Simulation summary

Mg₂NiO₃ (space group No. 71) (-1% uniaxial strain parallel to [100]) was studied in PBEsol+DMFT, where its largest persistent d-electron local moment in the paramagnet equals 1.881 μB and its maximum equal-time d-shell moment equals 1.911 μB.
Within DFT-PBEsol, Fr₃Cs₃H₂F₄ (space group No. 12) is found to have an electron effective mass m* of 0.42 m_0.
Within rVV10, TaPt2SeS4Te (space group Cm) is found to have a heat of formation of -0.51 eV/atom.
ilmenite-type ZnTiO3 (space group R-3) was studied in DFT-PBEsol, where its volume equals 10.3 Å³/atom.
Within r²SCAN+SOC, Nb₃Al₃Si₂C₄ (space group No. 164) is found to have an electronic DOS in a window of about ±0.4 eV centered on the Fermi energy of 0.304 states/eV per atom.
NiPtCu8 (space group P2/m) was studied in SevenNet-l3i5 (machine-learned potential), where its Voigt–Reuss–Hill shear modulus equals 48.17 GPa, its Young's modulus (Voigt–Reuss–Hill average) equals 131.3 GPa, its Poisson's ratio (Voigt–Reuss–Hill average) equals 0.363, its polycrystalline longitudinal elastic wave velocity vl equals 4.640 km/s, its polycrystalline transverse sound velocity equals 2.153 km/s and its θD from the mean sound velocity equals 313.8 K.
Within DFT-PBEsol, TiNbGaAl (space group No. 47) (under biaxial strain of -1% in the (100) plane) is found to have an electronic DOS in a window of about ±0.2 eV centered on the Fermi energy of 0.566 states/eV per atom, a Fermi-surface average of vF of 4.753 10⁵ m/s, an energy difference ΔE with respect to the unstrained lattice of 1.066 meV per atom and a mean biaxial stress (tension positive) of -1.065 GPa.
Ti₂MoSi (space group No. 131) was studied in PET-OMAD-S (machine-learned potential), where its Voigt–Reuss–Hill shear modulus equals 83.45 GPa, its Young's modulus (Voigt–Reuss–Hill average) equals 214.2 GPa, its elastic tensor component C11 equals 275.9 GPa, its elastic tensor component C12 equals 110.8 GPa, its elastic tensor component C13 equals 96.73 GPa and its elastic tensor component C33 equals 324.2 GPa.
ordered Cd₀.₅Hg₀.₅S₀.₅Te₀.₅ (space group No. 160) (under biaxial strain of -1.2% in the (101̄0) plane) was studied in Stillinger-Weber (force field), where its volume equals 28.7 Å³/atom.
SrIn2H2 (space group P-3m1) was studied in DFT-PBEsol, where its electronic DOS in a window of about ±0.2 eV centered on the Fermi energy equals 0.055 states/eV per atom, its Voigt–Reuss–Hill shear modulus equals 28.98 GPa, its Young's modulus (Voigt–Reuss–Hill average) equals 69.97 GPa, its elastic tensor component C11 equals 101.1 GPa, its elastic tensor component C12 equals 37.13 GPa and its elastic tensor component C13 equals 17.26 GPa.
Within DFT-HSE06, ordered Ga₀.₆In₀.₄As₀.₈Sb₀.₂ (space group No. 44) is found to have a volume of 26.3 Å³/atom.
InGaAl2P4 (space group P-42m) (+1.6% uniaxial strain along [001]) was studied in GFN1-xTB (tight binding), where its lowest zone-center optical phonon frequency (negative if imaginary) equals 71.42 1/cm.
Na₂AgRhCl₆ (space group No. 146) was studied in DFT-r2SCAN (remark: doubtful), where its electron effective mass m* equals 4.31 m_0.
HfCoGe₂ (space group No. 129) (under biaxial strain of +4.5% in the (110) plane) was studied in r²SCAN+rVV10, where its electronic DOS in a window of about ±0.2 eV centered on the Fermi energy equals 0.452 states/eV per atom, its energy difference ΔE with respect to the unstrained lattice equals 55.54 meV per atom and its mean biaxial stress (tension positive) equals 11.67 GPa.
Within DFT-HSE06, CaCu₄P₂ (space group No. 166) is found to have an electronic DOS in a window of about ±0.2 eV centered on the Fermi energy of 0.105 states/eV per atom.
Within DFT-HSE06, chalcopyrite MgGeAs₂ (at 1.5 GPa) is found to have a volume of 24.1 Å³/atom.